HSE06 run on zinc-blende GaP finished: calculated direct gap Eg,dir = 2.531 eV; vs experiment: smallest direct gap 2.78 eV (zincblende, 300 K, at zone centre)
HSE06@PBE run on GaAl3PSbAs2 (Amm2), +2.4% biaxial strain in the (001) plane finished: calculated direct gap Eg,dir = 1.245 eV